DFT results

r²SCAN run on BaIn3 (P63/mmc) finished: In–In nearest-neighbor distance = 3.12 Å, minimum Ba–In interatomic distance = 3.60 Å